Calculated properties

interstitially incorporated Ti in amorphous LaAlO3, q = +4, EF = Eg/2 above the VBM, average of the lowest-energy sites of all cells; PBEsol on r2SCAN geometries (remark: not checked against measurements; a learned potential made the glass); solution energy referenced to bulk Ti: -3.38 eV; formation energy with μ_Ti set to the energy of an isolated Ti atom: -9.21 eV